Simulation summary

1. gas-phase reaction Al(C2H5)2Cl → Al(C2H5)Cl + C2H5: a collision-limit estimate on CCSD(T)//PBE0-D3(BJ) with Lindemann falloff (remark: not checked against measurements) log10(k_max / s⁻¹) at 300 °C in 100 Pa N2, with k_max an upper bound on the rate constant -9.1
2. Si in No. 227, lattice Si atom given an initial recoil energy, single 20.6 eV recoil along [1 0.28 0.54] in a 144-atom cell at 0 K, 4-fold Si coordination, launched 26° from the vector to a bonded neighbour, initial line of flight passing 1.0 Å from the Si atom 2.1 Å ahead: r²SCAN molecular dynamics potential energy increase ΔU with respect to the ideal lattice after 36.37 fs 10.56 eV, potential energy increase ΔU with respect to the ideal lattice after 56.44 fs 14.50 eV, potential energy increase ΔU with respect to the ideal lattice after 83.03 fs 17.11 eV
3. Al2 Cu1 in No. 140, bound Ar–vacancy pair, with the vacancy on the Cu site,, Ar next to 11 Al and 3 Cu, one Al atom moved from its own site to a site of Cu, including the vacancy's formation, Ar taken from Ar gas, removed Cu referred to the pure element: RPBE on rescaled r²SCAN geometries (remark: not checked against measurements) solution energy E_sol excluding zero-point energy 5.34 eV, ZPE-corrected solution energy (ZPE from r2SCAN) 5.37 eV
4. amorphous Si3N4 with 4.3 NH2 and 4.3 NH per nm², HfCl4 adsorbed on a full inhibitor layer of benzenethiol (bound by PhSH + NH2* → C6H5S* + NH3; 3.4 per nm²), less one molecule per cell,, 1.16 nm² cell: r²SCAN+rVV10 (remark: not checked against measurements; one patch of a glass that a learned potential made; the slab has a lower form) energy change on adsorption of the intact molecule (negative if bound) -1.36 eV